r²SCAN+rVV10 run on dried amorphous SiO2 surface exposing strained Si sites (free OH density 1.4 nm⁻²), SiHCl3 adsorbed, 1.45 nm² supercell (remark: one patch of a glass that a learned potential made; the slab has a lower form) finished: change in the cell's dipole moment on adsorption (positive if its positive end points outward) = 0.08 e Å, zero-point correction to the adsorption energy = 0.01 eV, harmonic entropy of adsorption (250 °C, 1 bar) = -152 J/(mol K)